Task: estimate the PBE result for a neutral H vacancy in fluorite-type NbH2 in Fm-3m (24-atom cell).
Answer: mean outward shift of the defect site's first shell of neighbours -0.025 Å and largest shift of a host atom 0.025 Å

Task: estimate the r²SCAN result for a neutral Pd antisite on the Cu site (PdCu) (site 1 of 3) in PdAu4Cu3Sn4 in C2/m (36-atom host supercell).
Answer: mean outward shift of the defect site's first shell of neighbours 0.031 Å and largest shift of a host atom 0.165 Å

Q: What does PBE+D3(BJ) give for a sheet of NiTiCl6 in R3 (2 layers) (remark: doubtful)?
A: The hole mass (harmonic mean over directions) is 3.930 m_e.

Q: What does PBEsol give for V substituting for Ta in TaW2MoN4 in P-3m1 (1 in 4)?
A: The substitution energy is -0.34 eV.

Q: What does PBE give for MoRu in P-6m2?
A: The volume is 14.8 Å³ per atom.

Q: What does PBE+D3 give for a Cd substitutional on In (CdIn) in InGa2PAs2 in P3m1 (sublattice concentration 1/4) (remark: doubtful: it includes the strain energy of another functional's geometry)?
A: The substitution energy is 0.40 eV.

Task: estimate the PBEsol result for the neutral O vacancy (VO) (next to 2 Al and 1 Ge) in Ga2Al2GeO8 in C2/m (26-atom host supercell).
Answer: calculated widest gap near the Fermi level 1.734 eV and calculated gap between filled and empty levels 1.734 eV

Task: estimate the r2SCAN+D3(BJ) result for a sheet of Mg2ZnCl6 in C2/m (1 layer).
Answer: calculated smallest direct gap 5.857 eV